{"formula": "TiSn3S6Se2", "sg": "P3m1", "case": "neutral Li interstitial, 36-atom cell, from the pure elements", "xc": "rVV10", "remark": "doubtful", "formation energy E_f [eV]": -2.1}